Calculated properties

Ti4Nb3Al9 (P4/mmm), neutral Ti-on-Nb antisite (site 1 of 2), calculated in a cell of 32 atoms by PBE => density of states within about 0.4 eV of the Fermi level 0.634 states/eV per atom